HISS predicts that a single F-for-O substitution in an amorphous oxide with cation composition In:Ga:Zn = 1:1:2 (at an O site originally bonded to Zn at 1.94 Å, Zn at 2.00 Å, In at 2.12 Å, Ga at 2.14 Å) (remark: a learned potential made the glass; not checked against measurements; one site in one model; includes a lasting rearrangement of the glass) has a Fermi level, counted upwards from the conduction band minimum, at which the ion takes two electrons and parts into a neutral O vacancy and a distant ion (charge +1) of 0.00 eV. r2SCAN+rVV10 predicts that the band of the O-H stretch of weakly hydrogen-bonded OH bonded to Si (the lower in wavenumber of 2 such; one mode per cell) at the reacting site before the step O-H* + Hf(NEt2)4 → O-Hf(NEt2)3* + HNEt2 on α-cristobalite SiO2(101) surface with 4.9 single silanol groups per nm² (1.6 nm² cell) (remark: such values missed their lab check in r2SCAN+rVV10) has a band position (harmonic approximation) of 3697 1/cm and a harmonic frequency of the deuterated isotopologue (D replacing H) of 2693 1/cm. DFT-r2SCAN gives a two-Si-coordinated N dangling bond with extra F near the interface of Si3N4 and the polar faces of GaN (2.7 Å into the amorphous Si3N4 from interface 1, the Ga face, (0001), of GaN against Si3N4) (remark: one site in one model; the carrier is trapped on other atoms nearby; the site was built around H, so may be tight; a lower structure may be missing; not checked against measurements) a detachment energy of fluorine as a free atom, with the charge state staying at 0 of 2.06 eV and an E_bind(F) (relative to the isolated atom, εF at the VBM of GaN, positive if exothermic) of 2.06 eV. DFT-r2SCAN gives Mg(In)-Se(P) in InP (in its lowest form at each charge) an algebraically smallest eigenvalue of Pij, the elastic dipole tensor, in the 0 charge state (positive if the crystal expands) of 1.1 eV, a second-largest principal component of the elastic dipole tensor for charge state 0 (positive if the defect expands the lattice) of 1.7 eV and a largest principal value of the elastic dipole tensor in charge state 0 (positive for lattice expansion) of 1.7 eV. ωB97X-D3(BJ) predicts that gaseous TaBr2F3 has a permanent electric dipole moment (μ) of 0.72 D. TASK on r2SCAN geometries gives magnesium-doped InAlP2 (P-4m2) containing 3.4×10²⁰ cm⁻³ of substitutional Mg_Al (3.12% of that sublattice) (ordered alloy, periodic array of neutral dopants, at the undoped r2SCAN lattice, no spin-orbit coupling) (remark: the same calculation in HSE06 missed its lab check; the band edge that is followed isn't the host's outermost in this method) a theoretical shift in band-gap energy when the undoped host is given as many holes, balanced by a uniform negative background charge of 0.016 eV. BEEF-vdW on rescaled rev-vdW-DF2 geometries predicts that inward diffusion of H at the TiN(100) surface (the most weakly bound atom of an adsorbed layer of 9.8 H atoms/nm² (7 per cell), with the others left on the surface, from its most stable site on the surface to that up to 2.15 Å deep) (remark: not checked against measurements; metastable, as a structure with two adatoms bonded lies lower; the saddle leads to a state with another adatom moved; not the effective barrier, as the route passes a lower minimum that would trap the atom) has a transition-state energy relative to the initial state, excluding zero-point energy of 1.72 eV. DD-r2SCAN gives N on O's site next to N on O's site in cubic Y2O3 [Ia-3] (in its lowest form at each charge) (remark: depends on the cell's size; not checked against measurements) a lowest of the three principal elastic dipole components, charge +4, Fermi level pinned to the VBM (positive = lattice dilation) of 7.5 eV, an intermediate principal value of the force dipole tensor (elastic dipole, positive for dilation of the crystal) in the +4 charge state, EF at the valence band top of 15.3 eV and a largest principal value of the elastic dipole tensor in charge state +4 with the Fermi level at the VBM (positive for lattice expansion) of 20.0 eV.